First-principles data

With r2SCAN, we obtain for a neutral Sn vacancy (site 1 of 3) in La2Ag3CuSn4 (P-4m2) (30-atom cell) a density of states within about 0.4 eV of the Fermi level of 0.410 states/eV per atom.
With PBEsol, we obtain for Cd3Zn2Se2Te3 (R3m) a volume of 29.2 Å³ per atom.
Calculations on a lead-on-bismuth substitution in tetragonal BiYZr (I4/mmm) (1 out of 10) with PBEsol yield a substitution energy of 0.55 eV.
Calculations on a neutral As vacancy in Al2PAs (C2/m) (32-atom cell, from the pure elements) with r2SCAN+SOC (remark: doubtful: it includes the strain energy of another functional's geometry) yield a defect formation energy of 1.62 eV.
Calculations on hexagonal InNi6Sn (P-6m2) with MACE-MPA-0 (machine-learned potential) yield an elastic constant C44 of 58.60 GPa, a Poisson's ratio (Hill average) of 0.324, a longitudinal speed of sound in a polycrystal of 5.082 km/s, a transverse speed of sound in a polycrystal of 2.595 km/s and an elastic Debye temperature of 368.4 K.
With BEEF-vdW, we obtain for a phosphorus-on-germanium substitution in cubic Ge3Mg8Si (Pm-3m) (1 out of 6) a calculated gap between filled and empty levels of 0.000 eV.
With TASK, we obtain for an iron-on-gallium substitution in beta-gallium monosulfide (P6_3/mmc) (1 out of 16) a net spin moment of the cell of 5 μB and a largest spin moment on one atom of 3.737 μB.
Calculations on a neutral In vacancy (site 1 of 5) in In5Al3Sb8 (Cm) (48-atom cell) with LDA (remark: doubtful: the moment doesn't fit the electron count, so bands are partly filled on this k-mesh) yield a net spin moment of the cell of 0.644 μB and a largest spin moment on one atom of 0.123 μB.
With MN15-L, we obtain for a tellurium-on-bromine substitution in rhombohedral caesium hexafluorobromate (R-3m) (1 out of 4) a net spin moment of the cell of 1 μB and a largest spin moment on one atom of 0.303 μB.
Calculations on a tin-on-hafnium substitution in trigonal HfN3Y2 (P-3m1) (1 out of 4) with r2SCAN yield a lattice constant a of 3.379 Å, a lattice constant c of 8.273 Å, a mean distance from the doped site to its 6 nearest neighbours of 2.368 Å and a change in volume per atom of 1.597 %.
With r2SCAN+rVV10, we obtain for orthorhombic Cu2GaNi3 (Cmmm) a density of states within about 0.2 eV of the Fermi level of 0.542 states/eV per atom.
Calculations on rhombohedral CSnY2 (R-3m) with r2SCAN yield a volume of 22.5 Å³ per atom.
Calculations on WMoC (Pca21) with r2SCAN yield a density of states within about 0.4 eV of the Fermi level of 0.504 states/eV per atom.
With HSE06+D3(BJ), we obtain for orthorhombic silver(I) tricyanomethanide (Ima2) a calculated widest gap near the Fermi level of 4.699 eV and a calculated gap between filled and empty levels of 4.699 eV.
With HSE12s, we obtain for the (11-20) surface of hexagonal OSc3 (P6_322) (13.9 Å thick layer) a density of states within about 0.2 eV of the Fermi level of 0.824 states/eV per atom.
With PBEsol, we obtain for a neutral Ge-on-Ti antisite in Ti2CGe (R-3m) (28-atom cell) a density of states within about 0.4 eV of the Fermi level of 0.466 states/eV per atom.